Calculated properties

wz-AlN with In on 25% of all cation sites, added plane by plane to adjacent (0001) layers, stress-free, Al36In12N48 cell / LDA / ε_⊥(0) relative to c at fixed strain 9.28 / clamped static relative permittivity along the c axis 10.17
Pca2_1 ZrO2 (010) slab in vacuum (6 cation layers), polar axis c, with 1 H2O taken up on each face per 27 Å² cell / one-shot HSE06 on r2SCAN+rVV10 orbitals and geometries (remark: this method missed its lab check; sensitive to the arrangement of H; the k-mesh can miss a band edge) / bulk-referenced ionization potential (average of the two surfaces) 7.66 eV
wurtzite AlN (space group P63mc, No. 186), Li replacing Al, charge -2 / r²SCAN (remark: such values missed their lab check) / N 1s binding-energy shift from the defect-free crystal in the initial-state approximation (average of 3 atoms 2.0 Å from the defect center) -2.11 eV / initial-state N 1s core-level binding energy shift relative to the pristine crystal for an atom 2.1 Å from the defect center -1.98 eV
amorphous multicomponent oxide with In, Ga and Zn cations in a mole ratio of 1:3:2, In atom (bonded to 5 O; 3.96 Å from the defect) at an O vacancy holding one H (charge -1; as H on metal; the missing O was bonded to 2 In, 1 Ga and 1 Zn; nearest metals Ga at 1.8 Å, In at 1.9 Å, Zn at 2.6 Å, In at 3.0 Å and Ga at 3.6 Å) / HSE06 on r2SCAN geometries (remark: such values missed their lab check, which had only other elements; a learned potential made the glass; it may ionize in a larger cell; metals trap two of the electrons, and in HSE06 such forms are almost never as stable as charge +1) / QCC C_Q for In-115 -259 MHz